According to r2SCAN+rVV10//rev-vdW-DF2, the reaction CCCH2O* → CH2CC* + O* on Ir(100) (remark: not checked against measurements) has a surface reaction energy ΔE, each adsorbate in its own cell of -0.57 eV. According to rev-vdW-DF2 on r2SCAN+rVV10 geometries, the reaction C=C + HBr → C(Br)-CH of one molecule with one C=C bond in amorphous carbon hydrogenated to 36 at.% H (model composition C96H54) (averaged over 3 representative bonds) (remark: the same calculation in r2SCAN+rVV10 missed its lab check on reaction energies; the glass is a bond-switching model; many such bonds gave no path) has a reaction energy relative to the gas-phase molecule and the pristine glass (negative = exothermic) of 1.23 eV. At the r2SCAN+rVV10//rev-vdW-DF2 level, decomposition of adsorbed CH3NCH to adsorbed CH3N and adsorbed CH on Co/Si-terminated CoSi2(110) (remark: not checked against measurements) shows a surface reaction energy ΔE, each adsorbate in its own cell of -0.70 eV. According to r2SCAN+rVV10//rev-vdW-DF2, the reaction Al(CH3)ClI* → AlClI* + CH3* on Al/Cu-terminated θ-CuAl2(101) (remark: this method puts whole depositions too far uphill) has a surface reaction energy ΔE, each adsorbate in its own cell of 0.16 eV. At the RPBE//rev-vdW-DF2 level, the reaction MoF6* → MoF5* + F* on Si-terminated Mo5Si3(110) (remark: this method puts whole depositions too far uphill) shows a surface reaction energy ΔE, each adsorbate in its own cell of -0.85 eV. At the RPBE//r2SCAN+rVV10 level, the etch step Cl(g) → Cl (on its neighbour Si), with none of the surface's bonds parted (the first reaction of Cl• near the Ge-Si back bond of (*Si)2(*SiCl)GeCl) on Si0.5Ge0.5(100)-(2×1) with one Cl per dimer atom (near the site: one Si atom starts bonded to Si at 2.35, Ge at 2.38, Ge at 2.40, Ge at 2.40 Å, 1.22 nm² cell) (remark: not checked against measurements; its electronic state is in doubt; one random arrangement of the alloy; without the halogen atom's spin-orbit coupling) shows a reaction energy from the separated reactants to the product of -1.22 eV. At the r2SCAN+rVV10//rev-vdW-DF2 level, CH3OH* dissociation into CH2OH* + H* on the Mo(321) surface at an acac coverage of 1.8 nm⁻² (1.67 nm² cell, acac: acetylacetonate) (remark: not checked against measurements; the layer has a lower arrangement that the search missed) shows a surface reaction energy ΔE, each adsorbate in its own cell of -0.84 eV. At the optB88-vdW//rev-vdW-DF2 level, Al(CH3)Cl(a) → AlCl(a) + CH3(a) at the Al-terminated NiAl(100) surface (remark: this method puts whole depositions too far uphill) shows a surface reaction energy ΔE, each adsorbate in its own cell of -0.48 eV. According to optB88-vdW//rev-vdW-DF2, iodine transfer from SiI2CH3* to the Sc/Si-terminated ScSi(010) surface (c < a < b axis convention) to give SiICH3* and I* (remark: not checked against measurements) has a surface reaction energy ΔE, each adsorbate in its own cell of 0.73 eV. At the rev-vdW-DF2 level, the reaction Al(C2H5)2* + CuI* → Al(C2H5)2I* + Cu* on Al/Cu-terminated η2-CuAl(001) (axes b < c < a) (remark: this method puts whole depositions too far uphill) shows a surface reaction energy ΔE, each adsorbate in its own cell of 0.25 eV. At the r2SCAN+rVV10//rev-vdW-DF2 level, scission of surface-bound CF3C(O)CC(CF)O into surface-bound CF3C(O)CCO and CF on Rh(100) (remark: not checked against measurements) shows a surface reaction energy ΔE, each adsorbate in its own cell of -0.55 eV. At the rev-vdW-DF2//r2SCAN+rVV10 level, the etch step *OH + *OH → *O + H2O(g) (H2O forming from OH and a neighbouring OH; once the site has reacted with 2 HBr) on clean IrO2(110) (1.20 nm^2 surface supercell) (remark: not checked against measurements; the initial surface may have a lower form) shows a ΔE_rxn before desorption of the products of 1.37 eV. According to RPBE//rev-vdW-DF2, the reaction Zr(CH3O)(MeCp)2* → Zr(CH3O)(MeCp)* + (MeCp)* on Al-terminated D023-ZrAl3(110) (remark: this method puts whole depositions too far uphill) has a surface reaction energy ΔE, each adsorbate in its own cell of -0.29 eV. At the RPBE//rev-vdW-DF2 level, CH2CH(a) → CH2C(a) + H(a) on the Al-terminated (10-11) face of Ni2Al3 (remark: not checked against measurements) shows a surface reaction energy ΔE, each adsorbate in its own cell of -0.33 eV. At the optB88-vdW//rev-vdW-DF2 level, the dissociation of adsorbed BHF2 into adsorbed BHF and F on Pt(111) (remark: not checked against measurements) shows a surface reaction energy ΔE, each adsorbate in its own cell of 1.27 eV. At the HSE06-D3(BJ)//r2SCAN+rVV10 with a ωB97M-V cluster correction level, the reaction O-AlMe2* + glycol → O-AlMe(OCH2CH2OH)* + CH4 (co-reactant's ligand exchange; following O-H* + AlMe3 → O-AlMe2* + CH4; the grafted Al is bonded to one O and one OH of the surface) on α-cristobalite SiO2(101) with 4.9 single silanols per nm² (1.63 nm² cell) (remark: not checked against measurements) shows a ΔE_rxn (separated reactants → separated products) of -1.62 eV, a reaction energy from isolated reactants to adsorbed products (before desorption) of -1.75 eV and a ΔE_des (gaseous product) of 0.13 eV.